Within r2SCAN, the (11-20) surface of SrTiSn3 (P63/mmc) (13.8 Å film) is found to have a mean distance to the nearest neighbour of 2.928 Å, a distance between the film's outermost nuclei of 13.51 Å and a shortest distance between two atoms of 2.729 Å.
Within HSE06, Al₃Ga₂P₄As (010) (Imm2) (thickness t = 7.8 Å) is found to have a mean distance to the nearest neighbour of 2.343 Å, a distance between the film's outermost nuclei of 6.383 Å and a shortest distance between two atoms of 2.319 Å.
InCdAgSe₃ (010) (Cm) (thickness t = 10.7 Å) was studied in HSE06, where its mean distance to the nearest neighbour equals 2.580 Å, its distance between the film's outermost nuclei equals 9.318 Å and its shortest distance between two atoms equals 2.507 Å.
PdCsBr₃ (110) (C2/c) (thickness t = 12.7 Å) was studied in r2SCAN, where its mean distance to the nearest neighbour equals 2.697 Å, its distance between the film's outermost nuclei equals 11.04 Å and its shortest distance between two atoms equals 2.446 Å.
Within r2SCAN, Al₃Pd₂PtZr₃ (10-10) (P-62m) (thickness t = 6.0 Å) is found to have a mean distance to the nearest neighbour of 2.611 Å, a distance between the film's outermost nuclei of 4.517 Å and a shortest distance between two atoms of 2.533 Å.
Cd₃Mg₂Se₂Te₃ (010) (Cm) (thickness t = 8.9 Å) was studied in HSE06, where its mean distance to the nearest neighbour equals 2.636 Å, its distance between the film's outermost nuclei equals 7.429 Å and its shortest distance between two atoms equals 2.515 Å.
Within PBEsol, Co₄FeGe (110) (C2/m) (thickness t = 12.6 Å) is found to have a mean distance to the nearest neighbour of 2.397 Å, a distance between the film's outermost nuclei of 11.23 Å and a shortest distance between two atoms of 2.356 Å.
PtTl₂Cl₆ (111) (Fm-3m) (thickness t = 5.6 Å) was studied in HSE06, where its mean distance to the nearest neighbour equals 2.528 Å, its distance between the film's outermost nuclei equals 2.664 Å and its shortest distance between two atoms equals 2.322 Å.
Ag₂NaCl₃ (001) (I4/mmm) (thickness t = 16.4 Å) was studied in HSE06, where its mean distance to the nearest neighbour equals 2.782 Å, its distance between the film's outermost nuclei equals 14.18 Å and its shortest distance between two atoms equals 2.746 Å.
The (010) surface of Y2PdGe (Amm2) (11.6 Å film) was studied in r2SCAN, where its mean distance to the nearest neighbour equals 2.807 Å, its distance between the film's outermost nuclei equals 9.894 Å and its shortest distance between two atoms equals 2.536 Å.
Within r2SCAN, NbTa₂AsP₂ (010) (Amm2) (thickness t = 5.0 Å) is found to have a mean distance to the nearest neighbour of 2.517 Å, a distance between the film's outermost nuclei of 3.953 Å and a shortest distance between two atoms of 2.462 Å.
Within r2SCAN, Cu₄ScP₂ (11-20) (R-3m) (thickness t = 7.8 Å) is found to have a mean distance to the nearest neighbour of 2.354 Å, a distance between the film's outermost nuclei of 6.078 Å and a shortest distance between two atoms of 2.270 Å.
Cu₅Co₃ (11-20) (R-3m) (thickness t = 4.9 Å) was studied in r2SCAN, where its mean distance to the nearest neighbour equals 2.398 Å, its distance between the film's outermost nuclei equals 3.628 Å and its shortest distance between two atoms equals 2.362 Å.
HgCd₄S₄Te (010) (Imm2) (thickness t = 8.5 Å) was studied in HSE06, where its mean distance to the nearest neighbour equals 2.525 Å, its distance between the film's outermost nuclei equals 7.609 Å and its shortest distance between two atoms equals 2.479 Å.
GaZnAgSe₃ (010) (Cm) (thickness t = 10.0 Å) was studied in HSE06, where its mean distance to the nearest neighbour equals 2.428 Å, its distance between the film's outermost nuclei equals 8.903 Å and its shortest distance between two atoms equals 2.325 Å.
Within r2SCAN, Hf₂ScCaN₄ (110) (Imma) (thickness t = 6.9 Å) is found to have a mean distance to the nearest neighbour of 2.195 Å, a distance between the film's outermost nuclei of 5.030 Å and a shortest distance between two atoms of 2.093 Å.
A (101)-oriented slab of GaNi₂Hf₂ (approximately 12 Å thick, indexed in the ordered unit cell, with Fe on the outermost Ni sites) was studied in PBEsol, where its mean distance to the nearest neighbour equals 2.498 Å, its height between the outermost atoms equals 11.05 Å and its distance from a replaced site to the nearest atom of the rest of the film equals 2.380 Å.
Within r2SCAN, TlAgO₂ (11-20) (R-3m) (thickness t = 5.1 Å) is found to have a mean distance to the nearest neighbour of 2.065 Å, a distance between the film's outermost nuclei of 3.418 Å and a shortest distance between two atoms of 2.033 Å.
The (11-20) surface of MoAs (P-6m2) (5.0 Å film) was studied in r2SCAN, where its mean distance to the nearest neighbour equals 2.459 Å, its distance between the film's outermost nuclei equals 3.977 Å and its shortest distance between two atoms equals 2.303 Å.
TlLiSe₂ (110) (I-42d) (thickness t = 4.2 Å) was studied in HSE06, where its mean distance to the nearest neighbour equals 2.585 Å, its distance between the film's outermost nuclei equals 2.469 Å and its shortest distance between two atoms equals 2.559 Å.
Within r2SCAN, the (110) surface of Zr2MoCu (P4/mmm) (4.7 Å film) is found to have a mean distance to the nearest neighbour of 2.658 Å, a distance between the film's outermost nuclei of 2.354 Å and a shortest distance between two atoms of 2.649 Å.
Within r2SCAN, the (100) surface of ScFeC2 (P4/nmm) (6.6 Å film) is found to have a mean distance to the nearest neighbour of 1.754 Å, a distance between the film's outermost nuclei of 5.178 Å and a shortest distance between two atoms of 1.298 Å.
Within r2SCAN, GaZnAg (100) (I4mm) (thickness t = 12.1 Å) is found to have a mean distance to the nearest neighbour of 2.662 Å, a distance between the film's outermost nuclei of 10.21 Å and a shortest distance between two atoms of 2.603 Å.
The (110) surface of TiV2 (I4/mmm) (6.4 Å film) was studied in r2SCAN, where its mean distance to the nearest neighbour equals 2.492 Å, its distance between the film's outermost nuclei equals 4.179 Å and its shortest distance between two atoms equals 2.418 Å.
Within r2SCAN, SnAg₂Se₃ (010) (Imm2) (thickness t = 6.3 Å) is found to have a mean distance to the nearest neighbour of 2.544 Å, a distance between the film's outermost nuclei of 4.428 Å and a shortest distance between two atoms of 2.498 Å.
Within r2SCAN, the (110) surface of CoPtNi2Al4 (P4mm) (4.1 Å film) is found to have a mean distance to the nearest neighbour of 2.469 Å, a distance between the film's outermost nuclei of 2.249 Å and a shortest distance between two atoms of 2.419 Å.
GaZn₄Ca₅ (101) (P4/mmm) (thickness t = 10.6 Å) was studied in r2SCAN, where its mean distance to the nearest neighbour equals 3.025 Å, its distance between the film's outermost nuclei equals 9.946 Å and its shortest distance between two atoms equals 2.672 Å.
Zn₂IrMg₂ (110) (C2/c) (thickness t = 8.5 Å) was studied in r2SCAN, where its mean distance to the nearest neighbour equals 2.542 Å, its distance between the film's outermost nuclei equals 7.364 Å and its shortest distance between two atoms equals 2.474 Å.
Pd (311) (thickness t = 8.2 Å) was studied in r2SCAN, where its mean distance to the nearest neighbour equals 2.689 Å, its distance between the film's outermost nuclei equals 6.861 Å and its shortest distance between two atoms equals 2.672 Å.
Bf-TiB (100) (thickness t = 4.9 Å) was studied in r2SCAN, where its mean distance to the nearest neighbour equals 2.018 Å, its distance between the film's outermost nuclei equals 3.184 Å and its shortest distance between two atoms equals 1.718 Å.
The (001) surface of HfTiS4 (P21) (12.2 Å film) was studied in HSE06, where its mean distance to the nearest neighbour equals 2.413 Å, its distance between the film's outermost nuclei equals 11.50 Å and its shortest distance between two atoms equals 2.322 Å.
A (110)-oriented slab of BAs (thickness of about 12 Å, with substitution of the outermost As by Sb) was studied in PBEsol, where its mean distance to the nearest neighbour equals 2.057 Å, its height between the outermost atoms equals 11.03 Å and its distance from a replaced site to the nearest atom of the rest of the film equals 2.183 Å.